Computed values

At the r2SCAN-D4//ωB97X-D3(BJ) level, the electron-attachment-induced cleavage of vapor-phase C2F6 into neutral C2F5 and the atomic fluorine anion (parent molecule: hexafluoroethane) (remark: not checked against measurements) shows a thermochemical threshold energy at 0 K of 1.92 eV.